HSE06 on r2SCAN geometries run on InGaZnO4 with an amorphous structure, O atom (bonded to 1 In and 2 Ga; 3.22 Å from the defect) at an O vacancy holding one H (charge -1; as H on metal; the missing O was bonded to 2 In and 1 Ga; nearest metals In at 1.9 Å, In at 2.5 Å, Ga at 3.1 Å, Ga at 3.7 Å and Ga at 3.8 Å) (remark: such values missed their lab check; a learned potential made the glass; it may ionize in a larger cell; metals trap two of the electrons, and in HSE06 such forms are almost never as stable as charge +1) finished: oxygen-17 quadrupolar coupling C_Q = 5.08 MHz